Simulation summary

compound	space group	case	method	remark	result
SnGe	F-43m	(100) face	r2SCAN	on the Ge side of (100), nearest to Ge	r2SCAN H2O* dissociation barrier 0.70 eV; dissociative adsorption barrier of gas-phase H2O (r2SCAN) 0.19 eV; r2SCAN energy of H2O fragments coadsorbed on neighboring sites -1.11 eV; TS energy for H2O bond scission calculated with the r2SCAN meta-GGA 0.191 eV
LaNi2Si2	I4/mmm	(103) surface	r2SCAN	on (103), O next to La, H to La and Si	r2SCAN H2O* dissociation barrier 0.33 eV; TS energy for H2O bond scission calculated with the r2SCAN meta-GGA -0.394 eV; r2SCAN energy of H2O fragments coadsorbed on neighboring sites -1.29 eV
Fe13Co3	P4/mmm	(110) face	r2SCAN	on the Fe side of (110), next to Fe	r2SCAN H2O* dissociation barrier 0.47 eV; r2SCAN energy of H2O fragments coadsorbed on neighboring sites -2.09 eV; TS energy for H2O bond scission calculated with the r2SCAN meta-GGA -0.038 eV
NbIr	Pmma	(100) face	r2SCAN	on (100), O next to Nb, H to Ir and Nb	r2SCAN H2O* dissociation barrier 0.22 eV; r2SCAN energy of H2O fragments coadsorbed on neighboring sites -2.07 eV; TS energy for H2O bond scission calculated with the r2SCAN meta-GGA -0.746 eV
Fe3Co4Si	I4/mmm	(114) face	r2SCAN	on (114), O next to Fe, H to Co and Fe	r2SCAN H2O* dissociation barrier 0.64 eV; dissociative adsorption barrier of gas-phase H2O (r2SCAN) 0.06 eV; TS energy for H2O bond scission calculated with the r2SCAN meta-GGA 0.065 eV
Zr5N2	C2/c	(20-1) face	r2SCAN	on the Zr side of (20−1), next to Zr	r2SCAN H2O* dissociation barrier 0.11 eV; TS energy for H2O bond scission calculated with the r2SCAN meta-GGA -0.944 eV; r2SCAN energy of H2O fragments coadsorbed on neighboring sites -4.08 eV
Li6Cu7	R-3m	(0001) face	r2SCAN	on (0001), O next to Li, H to Cu and Li	r2SCAN H2O* dissociation barrier 0.27 eV; TS energy for H2O bond scission calculated with the r2SCAN meta-GGA -0.635 eV
DyNi4In6	I-42m	(110) face	r2SCAN	on the DyNi2In2 side of (110), O next to Dy, H to Dy and Ni	r2SCAN H2O* dissociation barrier 0.39 eV; r2SCAN energy of H2O fragments coadsorbed on neighboring sites -1.79 eV; TS energy for H2O bond scission calculated with the r2SCAN meta-GGA -0.616 eV
ScCo	Pm-3m	(110) face	r2SCAN	on (110), nearest to Co and Sc	r2SCAN H2O* dissociation barrier 0.18 eV; r2SCAN energy of H2O fragments coadsorbed on neighboring sites -3.34 eV; TS energy for H2O bond scission calculated with the r2SCAN meta-GGA -0.785 eV
TiW2	P-3m1	(01-11) face	r2SCAN	on (01−11), O next to Ti and W, H to W	r2SCAN H2O* dissociation barrier 0.37 eV; TS energy for H2O bond scission calculated with the r2SCAN meta-GGA -0.475 eV
YCoIn5	P4/mmm	(001) face	r2SCAN	on the YIn side of (001), O next to Y, H to In and Y	r2SCAN H2O* dissociation barrier 0.82 eV; TS energy for H2O bond scission calculated with the r2SCAN meta-GGA -0.097 eV; r2SCAN energy of H2O fragments coadsorbed on neighboring sites -1.32 eV
Mn12Ge5	R32	(01-12) face	r2SCAN	on the first side of (01−12), next to Mn	r2SCAN H2O* dissociation barrier 0.45 eV; r2SCAN energy of H2O fragments coadsorbed on neighboring sites -2.16 eV; TS energy for H2O bond scission calculated with the r2SCAN meta-GGA -0.248 eV
Pt2PdSi	Cmcm	(112) face	r2SCAN	on (112), O next to Si, H to Pt	r2SCAN H2O* dissociation barrier 0.36 eV; r2SCAN energy of H2O fragments coadsorbed on neighboring sites -1.15 eV; TS energy for H2O bond scission calculated with the r2SCAN meta-GGA -0.074 eV
TaMnAl	Imma	(121) face	r2SCAN	on (121), O next to Mn and Ta, H to Ta	r2SCAN H2O* dissociation barrier 0.56 eV; TS energy for H2O bond scission calculated with the r2SCAN meta-GGA -0.513 eV
ScGaO3	P6_3cm	(11-20) face	r2SCAN	on (11−20), O next to Ga, H to O	r2SCAN H2O* dissociation barrier 0.41 eV; TS energy for H2O bond scission calculated with the r2SCAN meta-GGA -0.61 eV
Cr3GaC2	P6_3/mmc	(10-10) face	r2SCAN	on (10−10), O next to Cr, H to Cr and Ga	r2SCAN H2O* dissociation barrier 0.75 eV; dissociative adsorption barrier of gas-phase H2O (r2SCAN) 0.09 eV; r2SCAN energy of H2O fragments coadsorbed on neighboring sites -0.74 eV; TS energy for H2O bond scission calculated with the r2SCAN meta-GGA 0.086 eV